First-principles data

1. (100) facet of HfF₄, ligand transfer F* + Al(CH3)3 → CH3* + AlF(CH3)2, which hands CH3 to a top Hf atom (originally bonded to 6 F; already with 2 CH3 in place of as many F), 1.52 nm² cell: ωB97M-V//r2SCAN+rVV10 (remark: not checked against measurements; the ligand ends on another atom; the product has a lower form) ΔE_rxn (separated reactants → separated products) 1.36 eV